## tellurium (P3_121)
HSE results
lattice parameter a: 4.670 Å
length of lattice vector c: 5.803 Å
calculated density: 5.801 g/cc
⟨dNN⟩: 2.794 Å
shortest Te–neighbor distance in the first coordination shell: 2.794 Å
largest Te–ligand distance in the first coordination shell: 2.794 Å
expt.: a = 4.457, c = 5.927 Å (hexagonal), density = 6.24 g/cm³ (hexagonal-rhombohedral, 293 K)

## F6 Rb1 Tc1 (Fm-3m), +2% biaxial strain parallel to (110)
HSE results
remark: doubtful
theoretical band gap: 2.14 eV

## SrAl2O4 (C2), +1.5% biaxial strain in the (010) plane, other dimensions held
GGA-PBEsol results
remark: without LO-TO splitting
highest-frequency Γ mode without LO–TO splitting: 884 1/cm

## Rh1 Ta1 (Pnma)
LDA (VWN) results
DOS near EF (about ±0.2 eV): 0.567 states/eV per atom